Simulation summary

Compound, Space group, Method, Remark, Result
C14H21NO4, P-1, r2SCAN+rVV10, -, elastic modulus c24 4.3 GPa; elastic modulus c25 0.4 GPa; elastic modulus c26 -0.3 GPa; elastic modulus c34 0.7 GPa; elastic modulus c35 -1.0 GPa; elastic modulus c36 1.6 GPa
Ca2Zn6Ga, P-3m1, r2SCAN, elastically unstable, elastic modulus c11 85.0 GPa; elastic modulus c12 45.8 GPa; elastic modulus c13 50.5 GPa; elastic modulus c33 93.7 GPa; elastic modulus c44 29.3 GPa; elastic modulus c14 26.1 GPa
KSH, P21/m, r2SCAN, -, elastic modulus c44 3.8 GPa; elastic modulus c55 6.4 GPa; elastic modulus c66 16.1 GPa; elastic modulus c15 0.4 GPa; elastic modulus c25 -2.2 GPa; elastic modulus c35 -3.5 GPa
La8SbP3Te4, R-3m, r2SCAN+rVV10, -, elastic modulus c11 112 GPa; elastic modulus c12 33.8 GPa; elastic modulus c13 50.4 GPa; elastic modulus c33 96.4 GPa; elastic modulus c44 53.1 GPa; elastic modulus c14 -22.3 GPa
Sc6NiBi2, P-62m, r2SCAN, -, elastic modulus c11 129 GPa; elastic modulus c12 47.4 GPa; elastic modulus c13 50.2 GPa; elastic modulus c33 102 GPa; elastic modulus c44 50.6 GPa
Sc5Co2Ir, I4/mcm, r2SCAN, -, elastic modulus c11 139 GPa; elastic modulus c12 87.8 GPa; elastic modulus c13 78.3 GPa; elastic modulus c33 119 GPa; elastic modulus c44 21.4 GPa; elastic modulus c66 25.3 GPa
Y5Co2Si, I4/mcm, r2SCAN, -, elastic modulus c11 107 GPa; elastic modulus c12 40.0 GPa; elastic modulus c13 53.0 GPa; elastic modulus c33 71.3 GPa; elastic modulus c44 40.7 GPa; elastic modulus c66 29.5 GPa
strontium selenite, P21/m, r2SCAN, -, elastic modulus c46 10.3 GPa
Sm3Mn4Sn4, Immm, r2SCAN, -, elastic modulus c44 35.2 GPa; elastic modulus c55 47.0 GPa; elastic modulus c66 61.8 GPa
LaIr2SnP, P4/nmm, r2SCAN, -, elastic modulus c11 253 GPa; elastic modulus c12 98.8 GPa; elastic modulus c13 106 GPa; elastic modulus c33 232 GPa; elastic modulus c44 55.9 GPa; elastic modulus c66 63.9 GPa
Sr3LaCu4O8, Pmc21, r2SCAN, -, elastic modulus c11 233 GPa; elastic modulus c12 78.5 GPa; elastic modulus c13 73.9 GPa; elastic modulus c22 158 GPa; elastic modulus c23 88.1 GPa; elastic modulus c33 162 GPa
Ba2FeF6, Cmce, r2SCAN+U, -, elastic modulus c11 99.7 GPa; elastic modulus c12 48.3 GPa; elastic modulus c13 48.3 GPa; elastic modulus c22 76.8 GPa; elastic modulus c23 46.4 GPa; elastic modulus c33 77.0 GPa
Sr2MnFeO6, Fm-3m, r2SCAN+U, -, elastic modulus c11 270 GPa; elastic modulus c12 88.2 GPa; elastic modulus c44 107 GPa
Ba3SrCa2Te6, C2/m, r2SCAN+rVV10, -, elastic modulus c11 80.5 GPa; elastic modulus c12 12.8 GPa; elastic modulus c13 14.6 GPa; elastic modulus c22 61.7 GPa; elastic modulus c23 32.2 GPa; elastic modulus c33 60.7 GPa
ScHfTe4, P2/m, r2SCAN+rVV10, -, elastic modulus c46 -4.0 GPa
MnPt2Au, P4/mmm, r2SCAN, -, elastic modulus c11 257 GPa; elastic modulus c12 168 GPa; elastic modulus c13 164 GPa; elastic modulus c33 258 GPa; elastic modulus c44 87.6 GPa; elastic modulus c66 93.3 GPa